First-principles data

* SrAgAu2Ga (space group I-4m2), 197Au Mössbauer spectrum: DFT-r2SCAN gold quadrupole splitting Δ -2.18 mm/s, electric field gradient (EFG) V$_{zz}$ at gold nuclei -20.2 ×10²¹ V/m², Au quadrupolar asymmetry parameter η$_Q$ 0.31
* Ca3Ge2 (space group P4/mbm): DFT-r2SCAN E$_{hull}$ 78 meV per atom, E$_{coh}$ per atom 3.46 eV per atom, density of states at the Fermi level 0.40 per eV per atom, γ$_{bare}$ 4.75 mJ/(mol K²), density 3.29 g/cm³
* Eu3Ir4Ge4 (space group I-43m): DFT-r2SCAN Ir NQCC (absolute value) 70.3 MHz, maximum iridium nuclear quadrupole resonance (NQR) frequency 35.2 MHz
* In7GaP8 (space group F-43m), interstitial In, in the growth that favours it most: r2SCAN+rVV10 with HSE06 band edges (remark: further charges may be stable) formation energy ΔE$_f$ with the Fermi level at the center of the bandgap 2.12 eV